First-principles data

Ca2 Mn1 O6 Os1 in P21/c, monoclinic, pair: Mn Os by PET-OMATPES, in a cluster expansion on structures that the potential relaxed and DFT didn't => ordering energy ΔE_ord (CE trained on ML potential energies) 0.0 meV atom⁻¹